Compound	Case	Functional	Remark	Harmonic wavenumber [cm^-1]
α-cristobalite SiO2(101) with 4.9 single silanols per nm²	band of the O-H stretch of weakly hydrogen-bonded OH bonded to Si (one mode per cell) at the reacting site before the step O-H* + SiH3(NiPr2) → O-SiH3* + HNiPr2, 1.6 nm² cell	rev-vdW-DF2	such values missed their lab check in r2SCAN+rVV10	3540